Calculated properties

DFT (LDA) run on Sn5CdO6 [No. 99] finished: DOS within ~0.4 eV of E_F = 0.169 states/eV per atom
vdW-DF-cx run on TaNbS2Se2 [No. 156] finished: calculated band-gap energy = 0.0 eV
DFT-PBEsol run on Ge5SiN8 [I-4], +2% biaxial strain in the (001) plane, other dimensions held (remark: doubtful) finished: hole conductivity effective mass (directional harmonic mean) = 1.487 mₑ
PBE+D3(BJ) run on Ga4Se3S [P3m1], +1% biaxial strain in the (0001) plane finished: atomic volume = 24 Å³/atom